Calculated properties

According to r2SCAN shifted to the HSE06 gap, AlAgFr<sub>2</sub>F<sub>6</sub> [Fm-3m, No. 225] has an onset of direct absorption at 10 per μm of 7.41 eV, a direct absorption at 589 nm of 0.00 per μm and an efficiency of an ideal solar cell 0.5 μm thick by direct absorption of 0.0 %.
At the r2SCAN shifted to the HSE06 gap level, In2Ge2O7 [Fd-3m] shows an onset of direct absorption at 10 per μm of 4.68 eV, a direct absorption at 589 nm of 0.00 per μm and an efficiency of an ideal solar cell 0.5 μm thick by direct absorption of 0.0 %.
According to r2SCAN shifted to the HSE06 gap, cubic perovskite CdRbF<sub>3</sub> has an onset of direct absorption at 10 per μm of 7.38 eV, a direct absorption at 589 nm of 0.00 per μm and an efficiency of an ideal solar cell 0.5 μm thick by direct absorption of 0.0 %.
According to r2SCAN shifted to the HSE06 gap, LaRaLiTeO<sub>6</sub> [F-43m, No. 216] has an onset of direct absorption at 10 per μm of 5.33 eV, a direct absorption at 589 nm of 0.00 per μm and an efficiency of an ideal solar cell 0.5 μm thick by direct absorption of 0.0 %.
According to r2SCAN+U shifted to the HSE06 gap, MoZr<sub>2</sub>CeO<sub>8</sub> [Cmmm, No. 65] has an onset of direct absorption at 10 per μm of 2.02 eV and an efficiency of an ideal solar cell 0.5 μm thick by direct absorption of 18.4 %.
At the r2SCAN shifted to the HSE06 gap + spin-orbit coupling level, Cs2TlAsF6 [Fm-3m] shows an onset of direct absorption at 10 per μm of 4.04 eV, a direct absorption at 589 nm of 0.00 per μm and an efficiency of an ideal solar cell 0.5 μm thick by direct absorption of 4.8 %.
According to r2SCAN+U shifted to the HSE06 gap, UTlF<sub>6</sub> [Fm-3m, No. 225] has an onset of direct absorption at 10 per μm of 5.44 eV, a direct absorption at 589 nm of 0.00 per μm and an efficiency of an ideal solar cell 0.5 μm thick by direct absorption of 0.0 %.
At the r2SCAN shifted to the HSE06 gap level, RhMgLiH<sub>6</sub> [P-43m, No. 215] shows an onset of direct absorption at 10 per μm of 5.26 eV, a direct absorption at 589 nm of 0.00 per μm and an efficiency of an ideal solar cell 0.5 μm thick by direct absorption of 0.0 %.
According to r2SCAN+rVV10 shifted to the HSE06 gap, LaLiFr<sub>2</sub>I<sub>6</sub> [Fm-3m, No. 225] has an onset of direct absorption at 10 per μm of 4.43 eV, a direct absorption at 589 nm of 0.00 per μm and an efficiency of an ideal solar cell 0.5 μm thick by direct absorption of 0.0 %.
According to r2SCAN shifted to the HSE06 gap + spin-orbit coupling, Al<sub>5</sub>Bi<sub>3</sub>O<sub>12</sub> [Ia-3d, No. 230] has an onset of direct absorption at 10 per μm of 4.16 eV, a direct absorption at 589 nm of 0.00 per μm and an efficiency of an ideal solar cell 0.5 μm thick by direct absorption of 0.0 %.
At the r2SCAN+U shifted to the HSE06 gap level, Al<sub>4</sub>Mn<sub>3</sub>YO<sub>12</sub> [Im-3, No. 204] shows an onset of direct absorption at 10 per μm of 4.83 eV, a direct absorption at 589 nm of 0.00 per μm and an efficiency of an ideal solar cell 0.5 μm thick by direct absorption of 0.0 %.
According to r2SCAN shifted to the HSE06 gap + spin-orbit coupling, ThSrF<sub>6</sub> [Fm-3m, No. 225] has an onset of direct absorption at 10 per μm of 9.70 eV, a direct absorption at 589 nm of 0.00 per μm and an efficiency of an ideal solar cell 0.5 μm thick by direct absorption of 0.0 %.
According to r2SCAN shifted to the HSE06 gap, Ca3Ga2Ge3O12 [Ia-3d] has an onset of direct absorption at 10 per μm of 5.99 eV, a direct absorption at 589 nm of 0.00 per μm and an efficiency of an ideal solar cell 0.5 μm thick by direct absorption of 0.0 %.
At the r2SCAN shifted to the HSE06 gap level, Mg2GeO4 [Fd-3m] shows an onset of direct absorption at 10 per μm of 6.06 eV, a direct absorption at 589 nm of 0.00 per μm and an efficiency of an ideal solar cell 0.5 μm thick by direct absorption of 0.0 %.
At the r2SCAN shifted to the HSE06 gap level, InNaCs<sub>2</sub>F<sub>6</sub> [Fm-3m, No. 225] shows an onset of direct absorption at 10 per μm of 8.35 eV, a direct absorption at 589 nm of 0.00 per μm and an efficiency of an ideal solar cell 0.5 μm thick by direct absorption of 0.0 %.
At the r2SCAN+rVV10 shifted to the HSE06 gap level, YKFr<sub>2</sub>Cl<sub>6</sub> [Fm-3m, No. 225] shows an onset of direct absorption at 10 per μm of 6.72 eV, a direct absorption at 589 nm of 0.00 per μm and an efficiency of an ideal solar cell 0.5 μm thick by direct absorption of 0.0 %.
At the r2SCAN shifted to the HSE06 gap + spin-orbit coupling level, Cs2TlAlF6 [Fm-3m] shows an onset of direct absorption at 10 per μm of 6.47 eV, a direct absorption at 589 nm of 0.00 per μm and an efficiency of an ideal solar cell 0.5 μm thick by direct absorption of 0.0 %.
According to r2SCAN+rVV10 shifted to the HSE06 gap, BiRb<sub>3</sub>Se<sub>3</sub> [P2<sub>1</sub>3, No. 198] has an onset of direct absorption at 10 per μm of 3.00 eV, a direct absorption at 589 nm of 0.00 per μm and an efficiency of an ideal solar cell 0.5 μm thick by direct absorption of 5.8 %.
At the r2SCAN shifted to the HSE06 gap level, Hg<sub>3</sub>CaF<sub>8</sub> [Pm-3m, No. 221] shows an onset of direct absorption at 10 per μm of 5.19 eV, a direct absorption at 589 nm of 0.00 per μm and an efficiency of an ideal solar cell 0.5 μm thick by direct absorption of 0.0 %.
At the r2SCAN+U+rVV10 shifted to the HSE06 gap level, TiVBr6 [P-31m] shows an onset of direct absorption at 10 per μm of 1.46 eV and an efficiency of an ideal solar cell 0.5 μm thick by direct absorption of 25.6 %.
At the r2SCAN+rVV10 shifted to the HSE06 gap level, Fr2KLaCl6 [Fm-3m] shows an onset of direct absorption at 10 per μm of 6.42 eV, a direct absorption at 589 nm of 0.00 per μm and an efficiency of an ideal solar cell 0.5 μm thick by direct absorption of 0.0 %.
At the r2SCAN shifted to the HSE06 gap level, double perovskite ReBa<sub>2</sub>NaO<sub>6</sub> shows an onset of direct absorption at 10 per μm of 3.91 eV, a direct absorption at 589 nm of 0.00 per μm and an efficiency of an ideal solar cell 0.5 μm thick by direct absorption of 0.8 %.
According to r2SCAN+rVV10 shifted to the HSE06 gap, Sr<sub>4</sub>SeS<sub>3</sub> [Pm-3m, No. 221] has an onset of direct absorption at 10 per μm of 3.98 eV, a direct absorption at 589 nm of 0.00 per μm and an efficiency of an ideal solar cell 0.5 μm thick by direct absorption of 0.4 %.
At the r2SCAN+U shifted to the HSE06 gap level, Li6CoF8 [Fm-3m] shows an onset of direct absorption at 10 per μm of 9.37 eV, a direct absorption at 589 nm of 0.00 per μm and an efficiency of an ideal solar cell 0.5 μm thick by direct absorption of 0.0 %.